Crystal; Symmetry; Case; Method; Remark; Result
bcc Mo Σ19 (116)[11̄0] symmetric tilt grain boundary containing Mn; -; on a Mo site at a distance of 0.9 Å from the grain boundary plane, 1 solute atom per 0.61 nm² of boundary; r2SCAN; this method missed its lab check; impurity segregation energy with respect to the substitutional position in bulk Mo (negative = attractive) -0.59 eV
the aqueous conversion of [SnF3(H2O)3]⁺ (octahedral, singlet) to [SnF3(H2O)4]⁺ (pentagonal bipyramidal, singlet); -; balanced by liquid water; LC-ωPBE-D3(BJ)/SMD//B3LYP-D4 with no outer waters; not checked against measurements; standard Gibbs free energy change at 25 °C 31.6 kJ mol⁻¹
bare (100)-oriented silicon surface with asymmetric dimers in a primitive (2×2) pattern; -; N atom (bonded to O and N, and to Si of the surface) of intact adsorbed N2O, coverage = 0.85/nm2; r²SCAN ΔSCF on r²SCAN+rVV10 geometries; "not checked against measurements; at best metastable, as a reacted form is lower; less sure, as electrons probably drifted into a level that the hole pulls down"; "core-level N 1s binding-energy shift (relative to N bonded to N and O in gaseous N2O) -5.75 eV; final-state (screening) part of the N 1s shift (relative to N bonded to N and O in gaseous N2O) -4.33 eV"
vacant O site with H and F introduced, near the interface of amorphous HfO₂ on amorphous InGaZn₄O₇; -; a-InGaZn₄O₇ side of interface 1, d = 0.6 Å; HSE06; one site in one model; total spin magnetisation in charge state +2 0.00 μB
amorphous SiO2 with 4.1 OH per nm²; -; "reaction O-H* + Hf(NMe2)4 → O-Hf(NMe2)3* + HNMe2 (Hf(NMe2)4 = tetrakis(dimethylamido)hafnium) at a full inhibitor layer of 1,2,4-triazole (bound by triazole + OH* → C2H2N3* + H2O; 3.4 per nm²), less one molecule per cell,, 1.45 nm² cell, gas at 10 Pa"; transition-state theory on HSE06-D3(BJ)//r²SCAN+rVV10; "not checked against measurements; from a constrained structure, not a true saddle; one patch of a glass that a learned potential made; the slab has a lower form; with estimated vibrations"; "log10 of the rate constant of the reverse reaction in s⁻¹ at 250 °C 11.2; log10 of the reactive sticking coefficient at 250 °C 0.0"
the reaction Ru(C2H5)Cp(CO)2* + O* → Ru(C2H4)Cp(CO)2* + OH* on Ru(0001) precovered with 7.5 O per nm²; -; 1.59 nm² cell; harmonic transition-state theory on rev-vdW-DF2; "this method missed its lab check on clean surfaces' barriers; an adsorbed state may be short-lived; may be too fast, as any rise to the separated fragments isn't counted"; "log10 of the site-normalized forward rate constant in s⁻¹ at unit coverages, 200 °C -2.6; log10 of the site-normalized forward rate constant in s⁻¹ at unit coverages, 300 °C 0.2; log10 of the site-normalized forward rate constant in s⁻¹ at unit coverages, 400 °C 2.1"
TiSi2; Cmcm; -; r2SCAN; -; bulk N(EF) 0.249 states/(eV atom)
reaction Rh(MeCp)* → Rh(cyclo[C(CH2)CHCHCHCH])* + H* on Rh(111); -; -; rev-vdW-DF2; this method missed its lab check; forward barrier Ea,fwd, referenced to the adsorbed reactant 0.85 eV
wurtzite ZnO with 8.33% Cd on the cation sublattice; -; cell relaxed to zero stress, single Zn₄₄Cd₄O₄₈ SQS, lowest-energy polarization inversion path found with no imposed uniformity, 48 f.u.; HSE06 on r²SCAN+rVV10 geometries; not checked against measurements; transition-state energy for polarization switching, relative to the initial polar state 50.7 meV per formula unit
fluorite-type AuGa₂; -; -; PBEsol + Boltzmann transport with electron-phonon scattering; the same calculation in r2SCAN missed its lab check; "phonon contribution to the electrical resistivity at 295 K 9.50 μΩ-cm; carrier mean free path of the electrons at 295 K, as the ρλ product over the electron-phonon resistivity 10.8 nm"
F-43m GaAs containing 8.1×10²⁰ cm⁻³ of Cd_Ga defects (3.7% of Ga sites); -; periodic neutral impurities, r2SCAN lattice of the undoped host, spin-orbit coupling neglected; TASK on r²SCAN geometries; not checked against measurements; "Ev(doped) − Ev(undoped) for the lowest sublevel of the split edge -0.547 eV; share of the valence-band-edge spectral weight in the lowest split level 11 %; dopant-induced energy shift of the second-lowest-lying state split from the valence-band edge 0.163 eV; spectral weight w of the second-lowest-lying state split from the VB edge 88 %"
free pair of neutral molybdenum and barium atoms; -; lowest-energy state found, separate α and β spatial orbitals; scalar-relativistic PBE0; unlike r2SCAN's; "net number of unpaired spins at a separation of 0.5 Å 0.00; net number of unpaired spins at a separation of 1.5 Å 2; net number of unpaired spins at a separation of 1.6 Å 2; net number of unpaired spins at a separation of 1.8 Å 2; net number of unpaired spins at a separation of 2 Å 2; net number of unpaired spins at a separation of 2.2 Å 2"
the gas-phase dissociative electron attachment e⁻ + MnO(OH) → MnO⁻ + OH; -; -; ωB97M-V//ωB97X-D3(BJ); "not checked against measurements; spin-contaminated"; Eth (thermochemical, 0 K) 2.27 eV
Ir(111) with a quarter monolayer of O adsorbed at fcc hollows in a (2×2) pattern; -; "Si atom (in HISi; bonded to H and I, and to O and Ir of the surface) of reacted SiH2I2 (split into HISi (on Ir and O), OH (with O from the slab, with no bond to the surface) and I (on Ir)), coverage = 0.98/nm2"; RPBE ΔSCF on r²SCAN+rVV10 geometries; "its lab check passed, but had no case like this; other products may be lower"; Si 2p3/2 XPS peak position on a Fermi-referenced binding-energy scale calibrated with one measured line 100.37 eV
Li₇Sn₂; No. 65; structure optimized with r2SCAN, axes chosen so that b > a > c; HSE06 + Boltzmann transport with a constant mean free path; "the same calculation in r2SCAN missed its lab check; so anisotropic that a polycrystal's value can lie far from the mean"; "effective carrier density derived from the magnitude of the averaged Hall coefficient at 295 K 0.468 ×10²² cm⁻³; μH/λ at 295 K (mean free path λ in nm) 2.52 cm2/V·s"
an O vacancy in amorphous In-Ga oxide (In:Ga = 3:1); -; -; DD-PBE0; "a learned potential made the glass; may be too deep; leaves out levels buried in the valence band; some of its traps are shallow in r2SCAN, and may ionise in a larger cell"; standard deviation over sites of the occupied Kohn-Sham defect level, charge 0 0.36 eV